First-principles data

Ag2In(001) surface in Cmcm (t_film = 12.0 Å) was studied in OFR2, where its electronic density of states near the Fermi level (within about 0.2 eV) equals 0.290 states/eV per atom. HfNiAl(10-10) surface in P-62m (t_film = 11.8 Å) was studied in v2-sregTM, where its electronic density of states near the Fermi level (within about 0.2 eV) equals 0.578 states/eV per atom. Within HISS, IrBi2(001) surface in C2/m (t_film = 11.4 Å) is found to have an electronic density of states near the Fermi level (within about 0.2 eV) of 0.368 states/eV per atom. Within DFT (PBEsol), the (010) surface of HfPdSb in Pnma (4.4 Å film) is found to have an electronic density of states near the Fermi level (within about 0.2 eV) of 0.800 states/eV per atom. Within DFT (r2SCAN), a (100)-oriented slab of Ir2CoNi (~7 Å thick, outermost Co replaced by Pt) is found to have an electronic density of states near the Fermi level (within about 0.2 eV) of 1.201 states/eV per atom, a spin polarization ratio near the Fermi energy of -20.69 % and a largest atomic spin magnetic moment of 1.901 μ_B. Within r²SCAN+rVV10, Mg2Pt4Pd2B(101) surface in I4/mmm (t_film = 9.3 Å) (remark: doubtful) is found to have an electronic density of states near the Fermi level (within about 0.2 eV) of 0.522 states/eV per atom. beta-Cr2N(10-10) surface in P-31m (t_film = 8.2 Å) was studied in hybrid DFT (HSE06), where its electronic density of states near the Fermi level (within about 0.2 eV) equals 0.421 states/eV per atom. The (111) surface of ScRh3 in Pm-3m (9.0 Å film) was studied in DFT (r2SCAN), where its electronic density of states near the Fermi level (within about 0.2 eV) equals 0.831 states/eV per atom. Within hybrid DFT (HSE06), HfZr4C4N(001) surface in I4/mmm (t_film = 11.6 Å) is found to have an electronic density of states near the Fermi level (within about 0.2 eV) of 0.142 states/eV per atom. Within DFT (r2SCAN), a (001) film of Sc5Bi4Se (about 15 Å thick (on the ordered crystal's own axes), with In for the outermost Bi) is found to have an electronic density of states near the Fermi level (within about 0.2 eV) of 0.543 states/eV per atom. Within DFT (r2SCAN), Sr2NiGe(11-20) surface in R3m (t_film = 8.4 Å) is found to have an electronic density of states near the Fermi level (within about 0.2 eV) of 0.839 states/eV per atom. Within r²SCAN+D3(BJ)-ATM, LaYPd2In4(010) surface in Amm2 (t_film = 9.1 Å) (remark: doubtful) is found to have an electronic density of states near the Fermi level (within about 0.2 eV) of 0.498 states/eV per atom. Hf5Fe4Al(101) surface in P4/mmm (t_film = 12.2 Å) was studied in DFT (r2SCAN), where its electronic density of states near the Fermi level (within about 0.2 eV) equals 0.581 states/eV per atom and its largest atomic spin magnetic moment equals 2.974 μ_B. Co3Ni3Cu(0001) surface in P63/m (t_film = 10.0 Å) was studied in DFT (LDA), where its electronic density of states near the Fermi level (within about 0.2 eV) equals 1.284 states/eV per atom, its spin polarization ratio near the Fermi energy equals -75.47 % and its largest atomic spin magnetic moment equals 1.692 μ_B. Within DFT (r2SCAN), the (11-20) surface of AgCu3Ni2Sn2 in R-3m (10.7 Å film) is found to have an electronic density of states near the Fermi level (within about 0.2 eV) of 0.408 states/eV per atom. Within DFT (r2SCAN), Ca2PtAs2(001) surface in C2/m (t_film = 9.6 Å) is found to have an electronic density of states near the Fermi level (within about 0.2 eV) of 0.520 states/eV per atom. Within vdW-DF3-opt2, IrGaGe2(110) surface in Cmcm (t_film = 3.6 Å) (remark: doubtful) is found to have an electronic density of states near the Fermi level (within about 0.2 eV) of 0.349 states/eV per atom. Within DFT (r2SCAN), a (11-20) film of PdSnSe2 (about 8 Å thick (on the ordered crystal's own axes), with Pb for the outermost Sn) is found to have an electronic density of states near the Fermi level (within about 0.2 eV) of 0.609 states/eV per atom. Within DFT (r2SCAN), Co4Pd2Ni(11-20) surface in R3m (t_film = 3.9 Å) is found to have an electronic density of states near the Fermi level (within about 0.2 eV) of 0.790 states/eV per atom, a spin polarization ratio near the Fermi energy of -66.99 % and a largest atomic spin magnetic moment of 2.205 μ_B. A (110)-oriented slab of Co2AlSi (slab thickness of about 8 Å, indexed in the ordered cell, Al atoms nearest the surface replaced with Zn) was studied in HISS, where its electronic density of states near the Fermi level (within about 0.2 eV) equals 0.199 states/eV per atom, its spin polarization ratio near the Fermi energy equals 22.97 % and its largest atomic spin magnetic moment equals 1.563 μ_B. Within optB86b-vdW, TaPdZn2(110) surface in P4/mmm (t_film = 4.1 Å) (remark: doubtful: the k-mesh, or the interpolation on it, may be too coarse) is found to have an electronic density of states near the Fermi level (within about 0.2 eV) of 0.727 states/eV per atom. Within BLYP, LaNi2SbN(100) surface in Cmcm (t_film = 7.5 Å) is found to have an electronic density of states near the Fermi level (within about 0.2 eV) of 0.768 states/eV per atom. The (311) surface of Pt3Al in Pm-3m (7.0 Å film) was studied in DFT (PBEsol), where its electronic density of states near the Fermi level (within about 0.2 eV) equals 0.705 states/eV per atom. Within DFT (PBEsol), RhCo2Ni in P3m1 is found to have an electronic density of states near the Fermi level (within about 0.2 eV) of 1.163 states/eV per atom, an avg. Fermi velocity vF of 2.776 10⁵ m/s, a spin polarization ratio near the Fermi energy of -32.17 %, a GH of 112.4 GPa, a Hill Young's modulus EH of 292.6 GPa and an elastic stiffness coefficient c11 of 420.5 GPa.